We ran SG4 on Pd₂Ge in P4/nmm, No. 129 (+2.4% biaxial strain in the (001) plane) and found that its mean atomic volume is 15.5 Å3/atom.

We ran PET-MAD-S 1.6 (machine-learned potential) on Mg₂Y₃ in P4/mmm, No. 123 (at 6 GPa) and found that its mean atomic volume is 25.5 Å3/atom.

When TeI4 in I41/amd (-2.4% biaxial strain in the (001) plane) is calculated with r2SCAN+D3(BJ), the mean atomic volume is 41.4 Å3/atom.

When Sr₂Os₄GeP₃ in Amm2, No. 38 (at 12 GPa) is calculated with CHGNet 0.3.0 (machine-learned potential), the mean atomic volume is 16.3 Å3/atom.

We ran SevenNet-l3i5 (machine-learned potential) on BaVCoP₂ in I4̄m2, No. 119 (at 3 GPa) and found that its mean atomic volume is 18.7 Å3/atom.

We ran r²SCAN on Ca6MoWO12 in R-3 (+3% uniaxial strain along [11-20]) and found that its mean atomic volume is 14.1 Å3/atom.

We ran r2SCAN+rVV10 on Ba₃La₆CoCu₂ in P3̄1m, No. 162 (P-31m order with 33% unlike pairs) and found that its mean atomic volume is 37.5 Å3/atom.

When RbAlS₂ in Ama2, No. 40 is calculated with HSE06, the mean atomic volume is 32.4 Å3/atom.

We ran r²SCAN on SiGe in I4̄m2, No. 119 and found that its mean atomic volume is 16.9 Å3/atom.

We ran r²SCAN on Fe₃CoN₄ in P4̄3m, No. 215 and found that its mean atomic volume is 9.3 Å3/atom.

When TiAl₂Pt in P4/mmm, No. 123 is calculated with PET-OMat-S (machine-learned potential), the mean atomic volume is 15.3 Å3/atom.

We ran MEAM (force field) on CSi₇ in P4̄m2, No. 115 (+3% uniaxial strain along [110]) and found that its mean atomic volume is 17.8 Å3/atom.